- NaAu4Cd2 (I4/mmm), face: (1 1 0): DFT (r2SCAN) surface energy of the most stable (110) termination 0.60 J/m^2
- L12 ScAl3, face: (1 1 0): DFT (r2SCAN) surface energy of the most stable (110) termination 1.45 J/m^2, (110) work function for the energetically most favorable termination 4.12 eV
- Ca2Ag2Hg (C2/m), face: (1 1 0): r²SCAN+rVV10 surface energy of the most stable (110) termination 0.85 J/m^2
- Nb6AuIn (P4/mmm), face: (1 1 0): DFT (r2SCAN) surface energy of the most stable (110) termination 1.32 J/m^2
- CuNiPdO4 (Imma), face: (1 1 0): DFT (r2SCAN) surface energy of the most stable (110) termination 0.84 J/m^2